Q: What does r²SCAN give for Ru1 Se1 Te1 (P213)?
A: The average self-force constant of Ru is 245 N/m, the average self-force constant of Te is 217 N/m and the average self-force constant of Se is 177 N/m.